{"compound": "GaAs(110), with one OH on each top Ga and one H on each top As", "system": "recoil ejection of Ga(OH) from the surface, kick along the outward normal to the group Ga(OH) as a whole, which has 3 Ga-As bonds to the surface and whose Ga lies 1.94 Å below the highest atom, 1.35 nm² cell at 0 K", "method": "r2SCAN meta-GGA", "remark": "on a coarse k-mesh that may miss the band edges", "computed band gap of the slab (before the kick) [eV]": 2.63}
{"compound": "initially bare Si(100), with buckled dimers (p(2×2)), then modified (added HF: 1.7 per nm²)", "system": "recoil ejection of SiF from the surface, kick along the outward normal to the group SiF as a whole, which has 3 Si-Si bonds to the surface and whose Si lies 1.50 Å below the highest atom, 1.18 nm² cell at 0 K", "method": "r2SCAN meta-GGA", "remark": "on a coarse k-mesh that may miss the band edges", "computed band gap of the slab (before the kick) [eV]": 0.79}
{"compound": "SiO2", "space_group": "P42/mnm", "system": "(001) surface, rutile-type structure, 16.0 Å slab, with a stepped cut in a cell of 5.92 × 5.92 Å", "method": "r2SCAN meta-GGA", "remark": "may depend on the slab's thickness; on a k-mesh that may miss the band edges", "computed band gap of the slab (with its surface states) [eV]": 4.72}